compound	space group	system	theory	remark	highest-frequency Γ mode without LO–TO splitting [1/cm]	expt.
MgTa8	I4/mmm	-	PET-OMAD-S (machine-learned potential)	without LO-TO splitting	292	-
BiInZn	Cm	-	PET-OMAD-S (machine-learned potential)	without LO-TO splitting	178	-
AgCu	P21/m	-	EAM (force field)	without LO-TO splitting	230	-
Co8Pt	I4/mmm	-	EAM (force field)	without LO-TO splitting	274	-
C3Si2V	Cmc21	-	PET-OMat-S (machine-learned potential)	without LO-TO splitting	841	-
Ag3Cu2La6Zn	I4mm	-	SevenNet-l3i5 (machine-learned potential)	without LO-TO splitting	98	-
C2InSc4Sn	P-6m2	-	PBEsol	without LO-TO splitting	544	-
Re4SiTi3	Pmmm	-	PET-OMat-S (machine-learned potential)	without LO-TO splitting	326	-
gray As	R-3m	+2.4% biaxial strain in the (0001) plane	LDA	without LO-TO splitting	222	unstrained As (R-3m): highest zone-centre phonon = 257 cm⁻¹ (A1g mode, crystalline arsenic, Raman)
Si4CSn3	Pmm2	-	PET-MAD-S 1.6 (machine-learned potential)	without LO-TO splitting	713	-
rock-salt YTe	Fm-3m	-	r2SCAN	without LO-TO splitting	169	-
Ca4ClS2Sb	I4/mmm	-	PBEsol	without LO-TO splitting	261	-
AlGaN4Sc2	I-4	-3% uniaxial strain along [110]	PBEsol	without LO-TO splitting	653	-
TaNbNi	P4/nmm	-	SevenNet-l3i5 (machine-learned potential)	without LO-TO splitting	236	-
As3In8Sb5	C222	-	SevenNet-l3i5 (machine-learned potential)	without LO-TO splitting	122	-
CoTi	Pm-3m	-	EAM (force field)	not the ground state; without LO-TO splitting	269	-
RbYS2	R-3m	+2.4% shear strain between [11-20] and [0001]	PBEsol	without LO-TO splitting	269	-
FHLa2Se2	P-6m2	-	PBEsol	without LO-TO splitting	950	-
Ru3CuAl2	P3m1	-	MACE-MPA-0 (machine-learned potential)	without LO-TO splitting	301	-
AsBiHf2	R-3m	-	PBEsol	without LO-TO splitting	251	-
Al3Co3TaTi	Pmm2	-	MACE-MPA-0 (machine-learned potential)	without LO-TO splitting	377	-
Co5Fe3	Pmmm	-	PET-OMat-S (machine-learned potential)	without LO-TO splitting	292	-
Cd3Mg2O6Zn	P2/m	-	PBEsol	without LO-TO splitting	526	-
Fe2Ir2Pd3Pt	Pmmm	-	PET-OMat-S (machine-learned potential)	without LO-TO splitting	215	-
C2FeY	Cc	-	PET-OMat-S (machine-learned potential)	without LO-TO splitting	1205	-
CrGa2Ir2NiTi2	P-4m2	-	PET-OMat-S (machine-learned potential)	without LO-TO splitting	270	-
PoZr	P63/mmc	-	PBEsol	without LO-TO splitting	181	-
Nb2Ni5Ta2	Immm	-	PBEsol	without LO-TO splitting	243	-
Hf4CoCu3	Pmm2	-	PET-OMat-S (machine-learned potential)	without LO-TO splitting	214	-
CoFe3Ni4	P4/mmm	-	PET-OMat-S (machine-learned potential)	without LO-TO splitting	281	-
ClGe2H4IK2	Pm	-	SevenNet-l3i5+D3(BJ) (machine-learned potential)	doubtful: it relaxed to a cell whose proportions differ from the given one's by over 8%; without LO-TO splitting	1734	-
Al2Ga3P4Sb	R3m	-	SevenNet-0 (machine-learned potential)	without LO-TO splitting	404	-